First-principles data

crystal & symmetry & theory & remark & energy above competing phases [meV/atom] \\
\hline
beta-BiFeO3 & Pnma & r2SCAN+U & with spin-orbit coupling & 36 \\